Relaxed structures from a DFT study of these cases:
- tetrakis(dimethylamido)hafnium adsorbed on a full inhibitor layer of (dimethylamino)dimethyl(octyl)silane (bound by SiMe2(nOct)(NMe2) + H* → SiC10H23* + C2H7N; 2.8 per nm²) on amorphous SiO2 with 4.1 OH per nm²
- the reaction O-H* + Hf(NMe2)4 → O-Hf(NMe2)3* + HNMe2 (Hf(NMe2)4 = tetrakis(dimethylamido)hafnium) at a full inhibitor layer of (dimethylamino)dimethyl(octyl)silane (bound by SiMe2(nOct)(NMe2) + H* → SiC10H23* + C2H7N; 2.8 per nm²) on amorphous SiO2 with 4.1 OH per nm²
- the reaction O-[C10H23Si]* + Hf(NMe2)4 → O-Hf(NMe2)3* + [C10H23Si]NMe2 (Hf(NMe2)4 = tetrakis(dimethylamido)hafnium) at a full inhibitor layer of (dimethylamino)dimethyl(octyl)silane (bound by SiMe2(nOct)(NMe2) + H* → SiC10H23* + C2H7N; 2.8 per nm²) on amorphous SiO2 with 4.1 OH per nm²
- tetrakis(dimethylamido)hafnium adsorbed on a full inhibitor layer of (dimethylamino)dimethyl(octyl)silane (bound by SiMe2(nOct)(NMe2) + H* → SiC10H23* + C2H7N; 2.8 per nm²), less one molecule per cell, on amorphous SiO2 with 4.1 OH per nm²
- the reaction O-H* + Hf(NMe2)4 → O-Hf(NMe2)3* + HNMe2 (Hf(NMe2)4 = tetrakis(dimethylamido)hafnium) at a full inhibitor layer of (dimethylamino)dimethyl(octyl)silane (bound by SiMe2(nOct)(NMe2) + H* → SiC10H23* + C2H7N; 2.8 per nm²), less one molecule per cell, on amorphous SiO2 with 4.1 OH per nm²
- the reaction O-[C10H23Si]* + Hf(NMe2)4 → O-Hf(NMe2)3* + [C10H23Si]NMe2 (Hf(NMe2)4 = tetrakis(dimethylamido)hafnium) at a full inhibitor layer of (dimethylamino)dimethyl(octyl)silane (bound by SiMe2(nOct)(NMe2) + H* → SiC10H23* + C2H7N; 2.8 per nm²), less one molecule per cell, on amorphous SiO2 with 4.1 OH per nm²

They can include metastable forms and reference structures, such as a clean host or a free molecule. Learned potentials proposed many of the starting structures, and made any amorphous part.

A slab (C48H124HfN4O60Si33), relaxed in r2SCAN+rVV10 with the first 34 atoms held:
270
Lattice="12.0481 0 0 -0.1842 12.0409 0 0 0 37.5" pbc="T T F"
H 6.495 8.504 6
H 1.397 2.37 6.221
H 5.891 4.253 6.189
H 11.44 11.547 6.236
O 0.269 11.591 6.618
O 0.771 2.226 6.933
O 8.161 3.645 7.092
H 10.633 4.226 7.212
Si 6.606 3.958 7.436
Si 6.571 8.685 7.449
Si 0.771 0.764 7.654
O 7.192 10.182 7.744
H 2.94 4.14 7.884
Si 9.444 3.98 8.027
O 5.941 2.668 8.148
O 7.549 7.546 8.092
O 5.076 8.57 8.086
O 2.237 0.405 8.21
O 6.488 5.182 8.481
O 9.145 0.083 8.704
O 11.695 0.874 8.784
O 9.067 5.368 8.81
O 3.884 10.753 8.875
O 9.703 2.679 8.951
Si 7.654 6.183 8.968
Si 7.948 10.878 9.001
Si 3.326 0.06 9.347
Si 10.2 1.178 9.301
Si 4.285 9.267 9.312
O 8.806 9.659 9.647
O 2.968 8.441 9.835
O 6.863 11.426 10.101
O 5.329 9.28 10.562
O 2.308 11.819 10.685
Si 3.008 4.293 9.33
O 3.037 5.891 9.442
O 4.477 1.159 9.663
Si 5.366 2.515 9.672
O 4.37 3.735 9.993
O 1.787 3.618 10.162
O 7.307 6.44 10.528
Si 2.867 7.014 10.557
O 6.522 2.646 10.824
O 10.308 1.077 10.909
O 1.421 6.781 11.246
Si 9.204 9.465 11.208
O 10.704 9.969 11.443
O 11.716 3.226 11.571
O 4.147 7.02 11.569
Si 1.281 3.311 11.675
O 8.997 7.957 11.726
Si 7.1 11.462 11.709
O 9.037 3.144 11.833
Si 4.962 8.399 11.907
Si 10.443 2.314 11.96
Si 7.582 2.443 12.041
Si 7.653 7.08 11.965
Si 1.987 0.297 12.123
O 7.87 0.859 12.101
O 8.207 10.371 12.088
O 1.969 1.929 12.216
O 0.295 11.835 12.303
O 6.402 7.992 12.511
O 1.647 4.577 12.653
Si 1.14 6.13 12.705
Si 11.433 10.588 12.741
O 5.849 11.197 12.705
O 3.94 9.235 12.84
O 7.934 5.988 13.112
O 11.653 6.241 13.216
O 0.311 9.37 13.266
O 2.702 11.608 13.264
O 10.73 1.771 13.45
O 7.105 2.806 13.562
O 1.933 7.148 13.712
O 10.365 11.187 13.813
Si 3.328 10.266 13.928
Si 1.148 8.46 14.313
Si 5.926 11.217 14.352
Si 10.263 0.615 14.485
Si 8.271 6.218 14.694
O 6.172 0.705 14.837
O 8.716 0.959 14.804
Si 7.344 1.807 14.839
Si 11.225 6.565 14.775
O 9.684 7.013 14.798
H 7.171 9.395 14.834
H 4.402 5.804 14.875
O 2.278 9.462 14.88
O 7.151 10.355 14.947
O 4.513 10.689 14.917
O 7.122 7.161 15.347
O 0.065 7.836 15.336
H 5.45 4.525 15.499
O 8.522 4.843 15.478
H 2.082 3.65 15.646
O 11.568 5.283 15.649
H 7.865 4.196 15.776
C 4.896 5.425 15.776
O 11.066 0.675 15.874
H 0.769 2.484 15.876
H 10.5 9.559 15.947
H 4.205 8.476 16.147
O 7.201 2.63 16.234
H 1.335 11.133 16.311
C 1.356 3.264 16.367
H 4.109 5.123 16.474
Si 5.974 6.764 16.498
H 9.135 10.222 16.839
C 4.954 8.251 16.905
C 10.217 10.065 16.868
Si 0.253 4.633 16.973
H 5.564 9.146 17.046
H 4.312 1.98 17.069
Si 11.131 11.66 17.143
H 7.644 11.917 17.06
H 1.916 2.799 17.184
H 2.184 6.112 17.278
C 0.93 11.472 17.27
H 1.507 0.448 17.404
H 5.934 11.644 17.378
H 10.38 3.227 17.51
H 8.784 7.227 17.638
C 7 0.151 17.716
Si 6.695 1.992 17.723
H 10.429 9.382 17.696
H 3.478 10.348 17.714
H 4.423 8.056 17.842
C 4.887 2.368 17.914
H 7.347 5.26 17.858
C 1.3 5.888 17.888
H 4.697 3.441 17.999
C 10.905 4.028 18.038
C 6.906 6.245 18.031
H 0.781 6.844 18.024
H 10.188 4.838 18.191
H 1.211 9.529 18.191
C 8.026 7.213 18.43
C 1.452 10.58 18.398
H 7.646 8.242 18.491
C 2.956 10.735 18.596
H 3.192 11.805 18.631
C 10.673 0.396 18.711
H 9.592 0.544 18.674
H 7.058 11.837 18.719
H 4.512 1.89 18.823
H 11.145 1.361 18.899
H 8.749 2.643 18.883
H 6.195 6.128 18.86
H 11.217 3.657 19.017
C 7.684 2.772 19.1
H 7.519 3.852 19.122
H 3.848 5.536 19.122
H 1.804 4.202 19.169
C 1.718 5.295 19.243
H 10.667 7.452 19.158
H 5.529 10.109 19.188
H 0.946 10.822 19.343
H 10.7 11.783 19.563
H 1.721 0.925 19.805
C 3.035 5.811 19.808
H 8.92 5.772 19.758
C 8.697 6.846 19.752
H 3.021 6.908 19.836
H 3.347 8.987 19.798
C 3.492 10.073 19.857
H 0.917 5.47 19.972
C 9.985 7.619 20.003
H 9.774 8.697 20.011
H 2.65 2.407 20.057
C 4.965 10.383 20.085
H 5.085 11.471 20.192
H 7.412 1.111 20.482
C 2.343 1.464 20.534
C 7.386 2.207 20.495
H 7.992 7.01 20.579
H 7.617 9.836 20.582
H 3.241 0.868 20.712
H 0.653 7.736 20.687
H 2.907 10.406 20.725
H 6.368 2.482 20.805
H 11.766 1.932 20.899
H 5.472 5.094 21.079
H 9.392 2.389 21.219
H 0.587 3.454 21.214
H 3.184 4.179 21.215
C 3.327 5.268 21.201
H 5.531 8.606 21.153
H 10.883 6.154 21.299
C 10.693 7.236 21.295
C 5.592 9.693 21.286
H 11.829 9.062 21.426
C 8.388 2.7 21.534
H 8.399 3.798 21.534
C -0.042 7.981 21.502
C 7.05 10.089 21.488
C 0.408 2.436 21.59
H 4.909 6.668 21.612
H 7.115 11.179 21.591
C 4.724 5.591 21.713
N 1.636 1.687 21.767
H 2.586 5.672 21.902
H 10.028 7.43 22.146
H 2.652 8.143 22.247
H 5.016 9.923 22.192
H 11.386 11.686 22.274
H 11.925 2.541 22.546
H 7.658 8.34 22.615
C 7.694 9.429 22.698
C 0.617 7.672 22.84
H 8.742 9.718 22.805
H 8.077 1.095 22.937
C 8.125 2.192 22.946
H 0.769 6.589 22.924
H 5.41 0.202 22.958
H 4.515 1.722 23.021
C 1.94 8.399 23.037
H 1.801 9.484 23.015
H 7.069 4.976 23.051
C 4.933 5.185 23.164
H 7.14 2.538 23.284
H 4.717 4.114 23.281
C 11.18 11.407 23.311
H 11.155 10.307 23.364
C 4.779 0.83 23.607
H 10.172 2.308 23.575
H 1.078 4.21 23.563
H 6.531 6.55 23.604
H -0.074 7.937 23.65
H 7.175 9.708 23.62
H 10.167 11.763 23.564
Hf 1.861 1.149 23.699
C 6.331 5.476 23.69
H 4.197 5.706 23.79
C 9.192 2.641 23.936
N 3.588 0.133 24.049
H 9.232 3.739 23.953
H 2.4 8.143 23.995
N 0.13 11.959 24.199
H 4.293 10.269 24.308
H 5.405 1.167 24.448
C 1.366 4.126 24.613
H 2.128 4.898 24.804
N 1.866 2.803 24.911
C 3.711 11.022 24.862
C 6.512 5.032 25.134
H 6.283 3.969 25.243
H 0.485 4.383 25.223
H 2.792 10.54 25.202
H 8.98 1.022 25.334
C 9.006 2.119 25.353
H 7.533 5.192 25.486
C -0.117 11.582 25.575
H 8.032 2.439 25.744
H -0.031 10.493 25.718
H 4.304 11.298 25.748
H 5.84 5.579 25.8
H 11.081 2.275 25.889
H 10.925 11.878 25.906
H 0.785 0.02 26.25
C 10.11 2.583 26.296
C 2.32 2.711 26.283
H 10.124 3.679 26.316
H 2.733 1.718 26.492
H 3.112 3.446 26.498
H 1.503 2.892 27.001
H 9.948 0.956 27.721
C 9.946 2.049 27.712
H 9 2.377 28.148
H 10.751 2.387 28.367

A slab (C48H124HfN4O60Si33), relaxed in r2SCAN+rVV10 with the first 34 atoms held:
270
Lattice="12.0481 0 0 -0.1842 12.0409 0 0 0 37.5" pbc="T T F"
H 6.495 8.504 6
H 1.397 2.37 6.221
H 5.891 4.253 6.189
H 11.44 11.547 6.236
O 0.269 11.591 6.618
O 0.771 2.226 6.933
O 8.161 3.645 7.092
H 10.633 4.226 7.212
Si 6.606 3.958 7.436
Si 6.571 8.685 7.449
Si 0.771 0.764 7.654
O 7.192 10.182 7.743
H 2.94 4.14 7.884
Si 9.444 3.98 8.027
O 5.941 2.668 8.148
O 7.549 7.546 8.092
O 5.076 8.57 8.086
O 2.237 0.405 8.21
O 6.488 5.182 8.481
O 9.145 0.083 8.704
O 11.695 0.874 8.784
O 9.067 5.368 8.81
O 3.884 10.753 8.875
O 9.703 2.679 8.951
Si 7.654 6.183 8.968
Si 7.948 10.878 9.001
Si 3.326 0.06 9.347
Si 10.2 1.178 9.301
Si 4.285 9.267 9.312
O 8.806 9.659 9.647
O 2.968 8.441 9.835
O 6.863 11.426 10.101
O 5.329 9.28 10.562
O 2.308 11.819 10.685
Si 3.002 4.29 9.332
O 3 5.887 9.465
O 4.475 1.163 9.664
Si 5.365 2.518 9.671
O 4.372 3.741 9.991
O 1.788 3.592 10.156
O 7.307 6.438 10.527
Si 2.849 7.02 10.573
O 6.531 2.646 10.813
O 10.322 1.08 10.91
Si 9.204 9.468 11.209
O 1.408 6.798 11.286
O 10.703 9.972 11.453
O 11.729 3.23 11.596
O 4.138 7.023 11.573
Si 1.295 3.306 11.677
O 9.001 7.959 11.72
Si 7.101 11.466 11.707
O 9.053 3.143 11.83
Si 4.962 8.398 11.907
Si 10.457 2.311 11.971
Si 7.595 2.445 12.027
Si 7.657 7.082 11.961
Si 1.988 0.293 12.124
O 7.883 0.86 12.096
O 8.202 10.369 12.089
O 1.974 1.923 12.223
O 0.299 11.823 12.314
O 6.403 7.99 12.506
O 1.692 4.575 12.638
Si 1.161 6.118 12.743
O 5.841 11.217 12.693
O 3.95 9.238 12.848
Si 11.43 10.583 12.756
O 7.952 5.998 13.11
O 11.697 6.153 13.328
O 0.293 9.355 13.29
O 2.705 11.609 13.261
O 10.738 1.769 13.467
O 7.115 2.816 13.542
O 1.949 7.154 13.736
O 10.362 11.193 13.822
Si 3.331 10.271 13.929
Si 1.153 8.463 14.336
Si 5.92 11.241 14.339
Si 10.269 0.616 14.509
Si 8.288 6.247 14.69
O 6.174 0.727 14.822
O 8.722 0.975 14.822
Si 7.348 1.823 14.822
H 4.31 6.056 14.835
O 9.708 7.026 14.807
H 7.18 9.422 14.808
Si 11.241 6.552 14.866
O 2.283 9.472 14.882
O 7.148 10.382 14.926
O 4.511 10.719 14.912
H 2.242 3.93 15.282
O 7.146 7.216 15.318
H 0.937 2.739 15.397
H 5.319 4.716 15.398
O 0.091 7.835 15.38
O 8.518 4.873 15.479
H 7.856 4.21 15.731
C 4.806 5.63 15.713
O 11.066 0.643 15.909
O 11.5 5.334 15.858
H 10.291 9.496 15.903
C 1.564 3.425 15.974
O 7.191 2.678 16.19
H 4.271 8.69 16.254
H 4.025 5.338 16.42
H 1.304 11.385 16.436
Si 5.971 6.878 16.459
H 8.9 10.334 16.581
H 2.17 2.818 16.653
C 9.944 10.07 16.762
Si 0.478 4.6 16.925
C 5.095 8.442 16.92
H 5.776 9.296 16.942
Si 11.001 11.552 17.142
H 2.152 6.4 17.16
H 7.4 11.891 17.24
H 4.35 2.44 17.252
H 0.765 9.948 17.257
C 0.747 11.044 17.316
H 5.641 11.908 17.39
H 10.885 2.905 17.559
H 8.656 7.41 17.596
H 9.973 9.408 17.633
Si 6.741 2.149 17.73
H 7.341 5.282 17.687
C 6.75 0.288 17.792
H 3.399 10.827 17.833
C 1.47 5.892 17.854
H 4.678 8.334 17.923
C 5.028 2.796 18.032
H 5.009 3.887 18.027
C 6.881 6.236 17.955
C 11.472 3.642 18.112
H 0.792 6.672 18.224
C 7.979 7.193 18.431
H 1.856 0.513 18.572
H 8.976 2.548 18.619
C 1.489 11.471 18.587
H 9.482 0.46 18.67
H 10.783 4.29 18.659
H 2.799 4.387 18.684
H 7.545 8.157 18.723
C 10.539 0.2 18.75
H 0.038 3.108 18.842
H 6.179 6.022 18.77
H 2.587 9.652 18.84
C 2.806 10.725 18.751
H 6.653 12.007 18.832
C 7.973 2.833 18.947
H 7.953 3.924 18.905
H 3.929 6.622 18.881
H 4.643 2.455 18.997
C 2.26 5.282 19.022
H 11.081 1.067 19.128
H 10.64 7.613 19.119
H 5.392 10.2 19.186
H 9.156 5.63 19.294
H 0.869 11.283 19.471
H 10.431 11.447 19.5
C 8.793 6.623 19.585
C 3.266 6.234 19.662
H 4.153 0.167 19.788
H 1.56 4.932 19.79
C 3.643 11.171 19.943
C 9.992 7.465 19.994
H 2.74 7.107 20.069
C 4.865 10.284 20.141
H 7.658 10.247 20.165
H 4.678 4.751 20.324
H 9.665 8.467 20.303
C 7.765 2.393 20.399
H 4.537 9.266 20.387
H 7.756 1.299 20.469
H 8.138 6.46 20.452
H 0.579 7.777 20.549
H 5.682 7.049 20.698
H 6.782 2.727 20.759
C 4.105 5.583 20.755
H 11.072 5.791 20.788
H 3.033 11.179 20.857
H 9.819 2.521 21.007
H 3.851 2.272 21.116
C 10.799 6.808 21.106
H 6.975 8.944 21.108
C 7.176 10.021 21.125
H 6.028 11.842 21.074
H 8.923 4.011 21.235
C 5.848 10.766 21.199
C 8.849 2.92 21.334
C 5.06 6.545 21.449
H 0.6 0.441 21.484
H 3.442 5.132 21.502
C 0.026 7.559 21.472
H 11.542 10.979 21.672
H 1.63 3.25 21.765
H 4.481 7.34 21.938
H 11.819 8.532 21.912
H 10.939 0.495 21.956
H 6.561 5.097 21.984
H 1.11 5.789 22.01
H 10.161 6.686 21.99
C 11.701 11.986 22.092
C 4.047 2.109 22.188
H 9.06 9.782 22.19
H 5.41 10.654 22.199
H 4.681 1.226 22.285
C 8.128 10.348 22.265
H 8.389 11.409 22.265
C 0.929 6.785 22.431
H 4.615 2.983 22.543
C 5.96 5.874 22.479
H 1.908 7.271 22.485
H 7.516 7.358 22.461
C 8.611 2.56 22.794
C 1.924 3.062 22.81
H 8.374 1.491 22.875
N 2.823 1.93 22.927
H 3.652 9.321 22.858
H 1.916 9.682 22.914
H 7.72 3.089 23.157
H 2.372 3.99 23.199
H 5.34 5.35 23.219
C 6.889 6.846 23.198
H 7.677 10.118 23.234
H 10.646 2.238 23.411
H 0.997 2.891 23.378
H 10.125 3.907 23.532
C 2.824 9.624 23.52
N 0.054 11.931 23.48
C 9.797 2.871 23.697
H 6.288 7.629 23.678
H 8.411 5.41 23.752
H 11.453 6.11 23.834
C 0.355 6.649 23.836
H 10.844 10.312 24.011
Hf 2.074 0.496 24.143
C 7.782 6.167 24.227
N 3.09 10.89 24.165
H 10.126 11.912 24.242
H 0.176 7.634 24.277
H 2.687 8.813 24.255
C 11.07 11.348 24.309
H 5.17 10.574 24.44
H 1.037 6.108 24.495
H 8.44 6.882 24.725
H 7.189 5.664 24.996
C 4.264 10.821 25.014
C 9.495 2.665 25.175
H 9.099 1.652 25.324
H 11.371 11.337 25.361
H 8.694 3.349 25.481
H 4.439 11.779 25.512
H 2.562 3.21 25.689
H 11.505 2.18 25.758
H 4.156 10.052 25.794
H 11.1 3.878 25.928
N 2.016 1.217 26.047
C 10.708 2.864 26.073
C 2.309 2.551 26.523
H 1.356 11.335 26.758
C 1.69 0.314 27.132
H 1.451 2.993 27.052
H 3.158 2.553 27.222
C 10.388 2.639 27.545
H 0.771 0.614 27.658
H 10.042 1.616 27.714
H 2.497 0.268 27.879
H 9.596 3.313 27.882
H 11.259 2.804 28.182

A slab (C48H124HfN4O60Si33), relaxed in r2SCAN+rVV10 with the first 34 atoms held:
270
Lattice="12.0481 0 0 -0.1842 12.0409 0 0 0 37.5" pbc="T T F"
H 6.495 8.504 6
H 1.397 2.37 6.221
H 5.891 4.253 6.189
H 11.44 11.547 6.236
O 0.269 11.591 6.618
O 0.771 2.226 6.933
O 8.161 3.645 7.092
H 10.633 4.226 7.212
Si 6.606 3.958 7.436
Si 6.571 8.685 7.449
Si 0.771 0.764 7.654
O 7.192 10.182 7.744
H 2.94 4.14 7.884
Si 9.444 3.98 8.027
O 5.941 2.668 8.148
O 7.549 7.546 8.092
O 5.076 8.57 8.086
O 2.237 0.405 8.21
O 6.488 5.182 8.481
O 9.145 0.083 8.704
O 11.695 0.874 8.784
O 9.067 5.368 8.81
O 3.884 10.753 8.875
O 9.703 2.679 8.951
Si 7.654 6.183 8.968
Si 7.948 10.878 9.001
Si 3.326 0.06 9.347
Si 10.2 1.178 9.301
Si 4.285 9.267 9.312
O 8.806 9.659 9.647
O 2.968 8.441 9.835
O 6.863 11.426 10.101
O 5.329 9.28 10.562
O 2.308 11.819 10.685
Si 3.004 4.291 9.331
O 3.015 5.888 9.454
O 4.476 1.161 9.664
Si 5.366 2.516 9.671
O 4.371 3.738 9.992
O 1.785 3.6 10.154
O 7.306 6.439 10.529
Si 2.856 7.017 10.565
O 6.529 2.647 10.817
O 10.315 1.076 10.91
Si 9.204 9.467 11.209
O 1.41 6.795 11.262
O 10.703 9.969 11.455
O 11.722 3.225 11.584
O 4.14 7.021 11.571
Si 1.288 3.306 11.672
O 8.996 7.958 11.723
Si 7.1 11.462 11.708
O 9.046 3.142 11.83
Si 4.957 8.401 11.907
Si 10.45 2.309 11.967
Si 7.589 2.444 12.032
Si 7.648 7.085 11.964
Si 1.987 0.293 12.125
O 7.872 0.859 12.099
O 8.206 10.372 12.089
O 1.97 1.925 12.218
O 0.298 11.824 12.311
O 6.398 7.997 12.509
O 1.672 4.578 12.636
Si 1.15 6.125 12.718
O 5.845 11.197 12.697
O 3.934 9.236 12.84
Si 11.431 10.583 12.757
O 7.927 6.003 13.122
O 11.674 6.192 13.27
O 0.3 9.358 13.286
O 2.703 11.608 13.265
O 10.734 1.768 13.461
O 7.112 2.813 13.55
O 1.943 7.148 13.719
O 10.369 11.191 13.83
Si 3.326 10.267 13.931
Si 1.152 8.455 14.327
Si 5.926 11.223 14.345
Si 10.269 0.617 14.507
Si 8.269 6.252 14.702
O 6.172 0.713 14.816
O 8.719 0.964 14.816
Si 7.345 1.811 14.826
Si 11.225 6.553 14.818
O 9.693 7.028 14.795
H 7.177 9.406 14.834
H 4.292 6.069 14.923
O 2.278 9.466 14.887
O 7.154 10.367 14.937
O 4.514 10.698 14.912
H 2.236 3.903 15.26
O 7.14 7.227 15.347
H 0.963 2.677 15.392
O 0.087 7.816 15.36
H 5.317 4.734 15.463
O 8.495 4.878 15.493
H 7.837 4.213 15.747
O 11.494 5.296 15.754
C 4.808 5.645 15.791
O 11.068 0.677 15.902
C 1.562 3.398 15.957
H 10.6 9.532 15.959
O 7.191 2.65 16.205
H 4.351 8.763 16.298
H 4.043 5.348 16.513
Si 5.989 6.892 16.516
H 9.136 10.232 16.638
H 1.301 10.934 16.645
H 2.176 2.833 16.663
C 10.202 10.063 16.82
Si 0.444 4.581 16.858
C 5.121 8.454 17.002
H 2.123 6.381 17.109
H 5.815 9.288 17.127
H 7.439 11.855 17.119
H 4.327 2.263 17.156
Si 11.067 11.667 17.193
H 1.467 0.478 17.383
H 5.698 11.79 17.396
H 10.768 2.954 17.46
C 0.856 11.509 17.466
C 6.815 0.2 17.744
Si 6.712 2.066 17.72
H 7.38 5.299 17.722
H 8.669 7.455 17.662
H 10.285 9.4 17.686
C 1.425 5.879 17.791
C 4.96 2.623 17.972
H 4.893 3.713 18.001
C 11.385 3.658 18.025
C 6.911 6.245 18.003
H 4.632 8.287 17.967
H 0.749 6.664 18.155
H 3.181 10.13 18.176
C 8.003 7.201 18.497
H 9.385 0.457 18.603
H 10.72 4.338 18.563
H 2.727 4.356 18.626
C 10.449 0.27 18.75
H 3.218 11.783 18.738
H 8.88 2.557 18.752
H 11.961 3.092 18.761
H 6.209 6.015 18.816
H 7.559 8.15 18.826
C 1.272 10.896 18.808
H 6.806 11.884 18.762
H 4.557 2.234 18.91
H 0.825 9.9 18.93
C 7.843 2.798 19.005
H 7.778 3.888 18.967
C 2.181 5.247 18.965
H 3.89 6.561 18.96
C 2.786 10.796 18.951
H 10.905 1.171 19.161
H 10.65 7.662 19.185
H 9.216 5.631 19.302
H 10.346 11.52 19.503
C 8.834 6.606 19.626
H 0.88 11.507 19.633
H 1.455 4.88 19.701
C 3.166 6.165 19.682
H 5.281 9.806 19.786
H 2.631 7.034 20.084
C 10.01 7.471 20.057
H 5.058 11.498 20.174
H 2.995 1.291 20.322
C 3.263 10.342 20.327
C 7.544 2.342 20.437
H 4.513 4.641 20.377
H 9.651 8.454 20.392
H 7.505 1.247 20.495
H 8.186 6.401 20.488
H 2.965 9.3 20.507
C 4.772 10.484 20.484
H 0.611 7.829 20.608
H 0.657 2.132 20.667
H 6.549 2.695 20.741
C 3.894 5.441 20.806
H 11.165 5.829 20.83
H 5.579 6.755 21.135
H 2.76 10.937 21.102
H 9.558 2.411 21.178
C 10.847 6.83 21.158
C 3.228 1.635 21.343
H 3.655 2.645 21.256
H 8.693 3.93 21.328
C 8.581 2.843 21.436
H 3.149 4.933 21.432
H 7.243 9.499 21.417
C 0.031 7.649 21.522
H 7.162 11.245 21.524
H 1.297 3.518 21.576
H 11.498 11.926 21.609
C 0.993 2.464 21.663
C 4.756 6.31 21.711
H 3.996 0.976 21.752
H 11.768 8.639 21.882
C 5.287 10.25 21.896
H 10.218 6.675 22.042
C 6.806 10.321 21.999
H 4.155 7.147 22.088
N 2.054 1.624 22.18
H 1.236 6.004 22.212
H 0.109 2.438 22.32
H 4.953 9.27 22.258
H 10.603 10.588 22.345
H 10.108 0.181 22.376
H 5.859 4.645 22.505
H 7.458 7.326 22.473
C 10.866 11.652 22.459
C 0.928 6.995 22.57
H 4.834 10.989 22.569
H 1.847 7.582 22.667
C 8.237 2.513 22.881
C 5.29 5.502 22.891
H 8.036 1.437 22.977
H 8.056 5.743 22.976
H 7.302 3.019 23.154
C 7.533 6.64 23.32
H 4.43 5.079 23.425
C 7.304 10.266 23.436
H 8.393 10.205 23.487
H 10.218 2.284 23.693
H 9.644 3.944 23.663
N 11.549 11.906 23.706
H 1.508 9.717 23.835
Hf 1.513 0.754 23.923
C 9.331 2.91 23.863
H 11.478 6.163 23.918
C 6.163 6.274 23.877
C 0.27 6.861 23.939
H 3.254 9.417 23.927
H 6.896 9.397 23.959
H 6.995 11.158 23.989
H 8.159 7.123 24.074
H 1.59 3.872 24.158
H 5.632 7.18 24.198
H -0.11 7.828 24.282
C 2.409 9.922 24.419
N 2.63 11.349 24.521
H 0.978 6.499 24.686
H 6.298 5.666 24.778
C 10.746 11.533 24.849
H 9.966 0.025 24.869
H 10.52 10.454 24.854
H 4.716 11.217 24.858
C 1.616 3.606 25.219
C 8.909 2.788 25.32
C 3.811 11.657 25.302
H 4.147 0.698 25.368
N 1.542 2.173 25.392
H 2.284 9.455 25.41
H 8.546 1.769 25.51
H 8.057 3.453 25.511
H 2.544 4.022 25.644
H 0.776 4.119 25.711
H 11.266 11.763 25.786
H 10.9 2.475 26.043
H 10.367 4.142 26.121
C 10.039 3.109 26.288
H 3.734 11.266 26.329
C 1.566 1.799 26.79
H 1.535 0.71 26.903
H 0.712 2.217 27.345
H 2.483 2.152 27.288
C 9.649 2.922 27.747
H 9.362 1.885 27.944
H 8.798 3.555 28.011
H 10.47 3.173 28.421
